DFT results

crystal; symmetry; system; method; vacuum work function [eV]; measured
germanium telluride (GeTe); -; (100)-oriented film, about 12 Å thick, with cadmium in place of the outermost germanium; r2SCAN+rVV10; 4.63; -
TaNb2C3; I4/mmm, #139; (0 0 1)-oriented surface, 13.5 Å thin film; r²SCAN; 3.51; -
FeB-type hafnium monosilicide; Pnma, #62; (1 0 0)-oriented surface, 13.7 Å thin film; rev-vdW-DF2; 3.15; -
hcp cadmium; P63/mmc, #194; (10-10)-oriented surface, 10.2 Å thin film; r2SCAN+rVV10; 4.28; Cd (P63/mmc): work function = 4.22 eV (polycrystal or average over low-index faces)